Calculated properties

PET-OMAD-S (machine-learned potential) run on Pd2ZnBi in Fm-3m finished: elastic stiffness constant C11 = 129.2 GPa, elastic stiffness constant C12 = 117.2 GPa, elastic stiffness constant C44 = -16.50 GPa
SevenNet-l3i5 (machine-learned potential) run on Cs2PtAuO6 in Fm-3m, No. 225 finished: elastic stiffness constant C11 = 2.78 GPa, elastic stiffness constant C12 = 90.29 GPa, elastic stiffness constant C44 = 40.21 GPa
EAM (force field) run on Ni in Im-3m, No. 229 (remark: doubtful: the cell is unstable against strain in DFT) finished: elastic stiffness constant C11 = 45.85 GPa, elastic stiffness constant C12 = 114.0 GPa, elastic stiffness constant C44 = 91.97 GPa
MACE-MPA-0 (machine-learned potential) run on bcc Ge, P = 0.5 GPa finished: elastic stiffness constant C11 = 54.37 GPa, elastic stiffness constant C12 = 72.69 GPa, elastic stiffness constant C44 = 5.00 GPa
MACE-MPA-0 (machine-learned potential) run on Ag2CuSn in Fm-3m, No. 225 finished: elastic stiffness constant C11 = 69.10 GPa, elastic stiffness constant C12 = 83.34 GPa, elastic stiffness constant C44 = 29.02 GPa
MACE-MPA-0 (machine-learned potential) run on SnZn3O4 in P3m1, No. 156 (remark: doubtful: the cell is unstable against strain in DFT) finished: elastic stiffness constant C11 = 139.1 GPa, elastic stiffness constant C12 = 74.84 GPa, elastic stiffness constant C13 = 50.03 GPa, elastic stiffness constant C33 = 152.3 GPa, elastic stiffness constant C44 = -27.10 GPa
DFT-r2SCAN run on B2 NiBe (remark: doubtful) finished: elastic stiffness constant C11 = 275.8 GPa, elastic stiffness constant C12 = 157.3 GPa, ν_VRH = 0.274, longitudinal sound speed in the polycrystalline material = 7.208 km/s
SevenNet-l3i5 (machine-learned potential) run on FeCoNi6 in R-3m, No. 166 finished: elastic stiffness constant C11 = 344.2 GPa, elastic stiffness constant C12 = 147.4 GPa, elastic stiffness constant C13 = 90.93 GPa, elastic stiffness constant C33 = 421.3 GPa, elastic stiffness constant C44 = 38.06 GPa
SevenNet-0 (machine-learned potential) run on WIrCoAl in P4mm, No. 99 (remark: doubtful: it relaxed to a cell whose proportions differ from the given one's by over 8%) finished: elastic stiffness constant C11 = 265.3 GPa, elastic stiffness constant C12 = 316.1 GPa, elastic stiffness constant C13 = 284.1 GPa, elastic stiffness constant C33 = 310.6 GPa, elastic stiffness constant C44 = -12.64 GPa
DFT-PBE run on BaZnBiF in P4/nmm, No. 129 (remark: doubtful: the cell is unstable against strain in DFT) finished: elastic stiffness constant C11 = 68.16 GPa, elastic stiffness constant C12 = 29.33 GPa, elastic stiffness constant C13 = 26.88 GPa, elastic stiffness constant C33 = 41.36 GPa, elastic stiffness constant C44 = -18.34 GPa
PET-OMAD-S (machine-learned potential) run on β-Zr in Im-3m finished: elastic stiffness constant C11 = 66.35 GPa, elastic stiffness constant C12 = 88.62 GPa, elastic stiffness constant C44 = 19.77 GPa
MACE-MPA-0 (machine-learned potential) run on KNa2LiO2 in I4mm (remark: doubtful: the cell is unstable against strain in DFT) finished: elastic stiffness constant C11 = 54.87 GPa, elastic stiffness constant C12 = 3.36 GPa, elastic stiffness constant C13 = 21.36 GPa, elastic stiffness constant C33 = 54.96 GPa, elastic stiffness constant C44 = -5.99 GPa
SevenNet-0 (machine-learned potential) run on KLiNb2O6 in R3, No. 146 (remark: doubtful: the cell is unstable against strain in DFT) finished: elastic stiffness constant C11 = 93.65 GPa, elastic stiffness constant C12 = 53.77 GPa, elastic stiffness constant C13 = 25.19 GPa, elastic stiffness constant C33 = 156.6 GPa, elastic stiffness constant C44 = -97.30 GPa
SevenNet-0 (machine-learned potential) run on full-Heusler VFe2Sn (remark: not the ground state) finished: elastic stiffness constant C11 = 173.6 GPa, elastic stiffness constant C12 = 143.1 GPa, elastic stiffness constant C44 = -55.22 GPa
MACE-MPA-0 (machine-learned potential) run on MnFePtPd in P4mm finished: elastic stiffness constant C11 = 176.7 GPa, elastic stiffness constant C12 = 235.6 GPa, elastic stiffness constant C13 = 145.0 GPa, elastic stiffness constant C33 = 240.6 GPa, elastic stiffness constant C44 = 85.39 GPa, ω_max(Γ) of the simulation cell = 223.8 cm-1
PET-OMAD-S (machine-learned potential) run on Li2HgSn in F-43m, No. 216 finished: elastic stiffness constant C11 = 41.84 GPa, elastic stiffness constant C12 = 41.82 GPa, elastic stiffness constant C44 = 31.83 GPa